At the r²SCAN level, Ca3LaRh8 in R3m shows an absorption cross section per particle volume (C_abs/V) for a small sphere immersed in water, 400 to 700 nm of 17 μm²/μm³ and an absorption cross section per particle volume (C_abs/V) for a small sphere immersed in water, 700 to 1350 nm of 2.9 μm²/μm³. At the r²SCAN level, SrCuS2O8 in P-1 shows a volume per atom of 12 Å^3/atom. According to r²SCAN, InHf2B2 in Cmmm has an average net Bader charge per Hf atom of 1.46 e, an average net Bader charge per In atom of -0.70 e and an average net Bader charge per B atom of -1.11 e. According to r2SCAN+rVV10, TlK3Rb2Br6 in C2/m has an energy offset between the first and second valence bands of 0.65 eV. According to HSE06, Sn5MnBr12 in C2/m has a calculated energy gap including spin-orbit interaction of 2.86 eV. At the r²SCAN level, GaIr2TiY in I-4m2 shows an electronic density of states at the Fermi level N(EF) of 0.61 per eV per atom. According to r2SCAN+rVV10, KRb12O7 in R-3 has a (ρλ)_max (worst transport axis) of 427 ×10⁻¹⁶ Ω m² and a transport spin polarization Pt of -100 %. According to r2SCAN+SOC, AcCa2TlSe4 in P2/m has a r2SCAN-calculated gap including spin-orbit effects of 0.94 eV. According to r2SCAN+rVV10, VZr2Te4 in C2/m has an elastic stiffness C46 of 13.2 GPa. According to r²SCAN, Zn3Zr5 in P4/mmm has an absorption cross section per particle volume (C_abs/V) for a small sphere immersed in water, 400 to 700 nm of 13 μm²/μm³ and an absorption cross section per particle volume (C_abs/V) for a small sphere immersed in water, 700 to 1350 nm of 4.6 μm²/μm³. According to r2SCAN+rVV10, PaHSeCl in R3m has an orbital-resolved DOS at EF for Pa 6d (eV⁻¹ per Pa atom) of 0.082, an orbital-resolved DOS at EF for Pa 5f (eV⁻¹ per Pa atom) of 1.53, an orbital-resolved DOS at EF for H 1s (eV⁻¹ per H atom) of 0.00, an orbital-resolved DOS at EF for Se 4p (eV⁻¹ per Se atom) of 0.047 and an orbital-resolved DOS at EF for Cl 3p (eV⁻¹ per Cl atom) of 0.027. According to r2SCAN+U, PuCuF6 in P-1 has a net magnetization of 0.0 μB per atom.